DFT results

- monoclinic NiPt3Si4 (space group No. 6): r²SCAN shear modulus 82 GPa, Young's modulus 215 GPa
- Sc6O5 (space group C2/m): r²SCAN shear modulus 84 GPa, Young's modulus 216 GPa
- rhombohedral RbNa3Ag8 (space group No. 160): r²SCAN shear modulus 19 GPa, Young's modulus 50 GPa
- cubic GaAl3P4 (space group No. 215): r2SCAN+rVV10 shear modulus 52 GPa, Young's modulus 132 GPa
- monoclinic Sr2NdTaO6 (space group No. 14): r²SCAN shear modulus 69 GPa, Young's modulus 178 GPa
- GeSe2 (space group P-3m1): r2SCAN+rVV10 shear modulus 22 GPa, Young's modulus 56 GPa [lab value: GeSe2 (amorphous): shear modulus = 11 GPa, Young's modulus = 27.5 GPa]
- Sn5Te6 (space group C2/m): r²SCAN shear modulus 16 GPa, Young's modulus 42 GPa
- orthorhombic strontium zirconium selenide (space group No. 62): r²SCAN shear modulus 28 GPa, Young's modulus 70 GPa
- monoclinic MnFe3Nb8O24 (space group No. 3): r2SCAN+U shear modulus 63 GPa, Young's modulus 167 GPa
- rhombohedral strontium metasilicate (space group No. 166): r²SCAN shear modulus 103 GPa, Young's modulus 255 GPa
- tetragonal SrTe3O8 (space group No. 84): r²SCAN shear modulus 30 GPa, Young's modulus 81.5 GPa
- orthorhombic Cs2ZnZrSe4 (space group No. 70): r2SCAN+rVV10 shear modulus 7 GPa, Young's modulus 18 GPa
- Sr14Nb6O29 (space group P1): r2SCAN+rVV10 shear modulus 44 GPa, Young's modulus 115 GPa
- orthorhombic NaV2O4 (space group No. 59): r2SCAN+U shear modulus 43 GPa, Young's modulus 109 GPa
- NaGd4S5 (space group Immm): r²SCAN shear modulus 48 GPa, Young's modulus 120 GPa
- β-LaSc3(BO3)4 (space group R32): r²SCAN shear modulus 47 GPa, Young's modulus 129 GPa
- orthorhombic RaGa4O7 (space group No. 62): r²SCAN shear modulus 30 GPa, Young's modulus 77 GPa
- Y5Al2O2 (space group Imma): PBEsol shear modulus 34 GPa, Young's modulus 88 GPa
- YTa2Ga4 (space group I4/mmm): r²SCAN shear modulus 79 GPa, Young's modulus 199 GPa
- tetragonal CaPd2Au4 (space group No. 139): PBEsol shear modulus 40 GPa, Young's modulus 108 GPa
- Sc2Co3Al (space group R-3m): r²SCAN shear modulus 52 GPa, Young's modulus 137 GPa
- orthorhombic ErNiSn4 (space group No. 65): r²SCAN shear modulus 38 GPa, Young's modulus 97 GPa
- triclinic BGGS (space group No. 1): r2SCAN+rVV10 shear modulus 20 GPa, Young's modulus 52 GPa
- monoclinic Na4MgSi2Se6 (space group No. 5): r²SCAN shear modulus 21 GPa, Young's modulus 51 GPa